First-principles data

We ran DFT (PBEsol) on BaSrSn4O6 (Amm2) and found that its mh* (harmonic average over directions) is 0.247 mₑ.